DFT results

1. OH-terminated α-cristobalite SiO2(101) bearing 4.9 single Si–OH groups per square nanometer, surface O atom (bonded to H, and to C of the adsorbate; accepting an H bond from O, donating an H bond to O; 1.2 Å above the adsorbate-free surface's top heavy atom) beside reacted MeCHO (turned into C2H5O2 (with OH from the slab, on Si)), coverage 0.61 × 10¹⁴ cm⁻²: r²SCAN+rVV10 (remark: other products may be lower) bond length d(O-H) 0.97 Å, distance from surface O to the bonded C atom of the adsorbate 1.41 Å, H···acceptor distance of the hydrogen bond donated to O 1.92 Å, H···acceptor distance of the hydrogen bond accepted from O 1.88 Å